Calculated properties

| formula | method | remark | standard deviation over sites beside voids of the effective correlation energy U [eV] |
|---|---|---|---|
| single O2 molecule in an interstitial position in amorphous 3:1 In-Ga oxide | HISS | a learned potential made the glass; not checked against measurements, and a related check on crystals missed | 0.56 |